Computed values

With r2SCAN meta-GGA, we obtain for NdCu4Si2 (neodymium copper silicide) (P42/mnm) a compression modulus of 121 GPa.